Calculated properties

linear response in r2SCAN predicts that AlBe2Pd2Sc (Cmmm) has an electron-phonon mass enhancement parameter λ at the r2SCAN level of 0.67.
linear response in r2SCAN predicts that Cu3Ga10Tl2 (I4/mmm) has an electron-phonon mass enhancement parameter λ at the r2SCAN level of 0.73.
linear response in r2SCAN gives Cu2NiPdSr4 (Pm) an electron-phonon mass enhancement parameter λ at the r2SCAN level of 0.16.
linear response in r2SCAN predicts that Ag2LuY (Fm-3m) has an electron-phonon mass enhancement parameter λ at the r2SCAN level of 0.34.
linear response in r2SCAN gives AgO2Ra (P4/mmm) an electron-phonon mass enhancement parameter λ at the r2SCAN level of 0.37.
linear response in r2SCAN gives GeTh2 (I4/mcm) an electron-phonon mass enhancement parameter λ at the r2SCAN level of 0.29.
linear response in r2SCAN gives LaPtSb (P63mc) an electron-phonon mass enhancement parameter λ at the r2SCAN level of 0.21.
linear response in r2SCAN predicts that RhH2 (Fm-3m) has an electron-phonon mass enhancement parameter λ at the r2SCAN level of 0.37.
linear response in r2SCAN predicts that La3OPb (Pm-3m) has an electron-phonon mass enhancement parameter λ at the r2SCAN level of 0.78.
linear response in r2SCAN gives Cu2LaNaSb2 (P-6m2) an electron-phonon mass enhancement parameter λ at the r2SCAN level of 0.19.
linear response in r2SCAN predicts that NbPbS2 (P-6m2) has an electron-phonon mass enhancement parameter λ at the r2SCAN level of 0.36.
linear response in r2SCAN gives InRhRuTi (P4/nmm) an electron-phonon mass enhancement parameter λ at the r2SCAN level of 0.05.